Calculated properties

[r²SCAN] CdBe3SeTe3 (space group R3m), at p = 2 GPa: static k value = 8.6
[rev-vdW-DF2] TiNbRu4Rh2Al4 (space group C2/m): volume per atom = 14.1 Å3/atom
[HISS+SOC] BaCdSn2Te4 (space group P2/m), fixed BaSrSn2Te4 cell (remark: doubtful: the gap is so narrow that the bands may be crossed or inverted): calculated Eg^dir = 0.321 eV
[PET-MAD-S 1.6 (machine-learned potential)] Hg7S5Te2 (space group R3m): C44 = 11.01 GPa, Poisson's ratio (Voigt–Reuss–Hill average) = 0.370, longitudinal wave velocity of the polycrystalline aggregate = 2.951 km s⁻¹, polycrystalline transverse sound velocity = 1.341 km s⁻¹, Debye temperature from elastic constants = 147.2 K
[DFT-LDA] MgZnS2 (space group R-3m) (remark: without LO-TO splitting): highest optical phonon frequency at Γ = 470 1/cm
[r2SCAN+SOC] BaLaRu2Ge2 (space group P4mm): volume per atom = 24.9 Å3/atom
[GGA-PBEsol] Mo6CuAg (space group Pm-3): room-temperature resistivity = 35.7 μΩ·cm
[optB88-vdW] Ga2BSb3 (space group Imm2): volume per atom = 26.2 Å3/atom
[CHGNet 0.3.0 (machine-learned potential)] Pt4AlGa3Ge4 (space group P-43m), uniaxial strain ∥ [001]: +1%: volume per atom = 18.2 Å3/atom
[GGA-PBEsol] SrPtAl2 (space group R3m): orientation-averaged ρλ product = 15.43 10⁻¹⁶ Ω m², product of resistivity and electron mean free path in the ab plane = 15.11 10⁻¹⁶ Ω m², Poisson's ratio (Voigt–Reuss–Hill average) = 0.265, longitudinal wave velocity of the polycrystalline aggregate = 4.375 km s⁻¹, polycrystalline transverse sound velocity = 2.474 km s⁻¹, Debye temperature from elastic constants = 288.0 K
[GGA-PBEsol] LaYMo2N6 (space group Pm), [001] axis strained by +2.4%, remaining dimensions unchanged: strain energy = 4.474 meV atom⁻¹, axial stress under uniaxial loading (tensile positive) = 3.718 GPa
[GGA-PBEsol] Ba2SnF6 (space group Immm): formation energy per atom = -3.33 eV atom⁻¹
[GGA-PBEsol] Nb10CoRh (space group C2/m), +1.5% biaxial strain in the (100) plane: density of states within about 0.4 eV of the Fermi energy = 0.947 states/eV per atom, strain energy = 6.254 meV atom⁻¹, mean in-plane stress σ∥ (positive = tensile) = 4.031 GPa
[MACE-MPA-0 (machine-learned potential)] CrReNi8 (space group P4/m): formation energy per atom = -0.01 eV atom⁻¹
[HSE06+D3(BJ)] W2Mo2SeS7 (space group P1): volume per atom = 17.0 Å3/atom
[OFR2] In6S2Se2Te5 (space group C2/m): calculated band gap Eg = 0.00 eV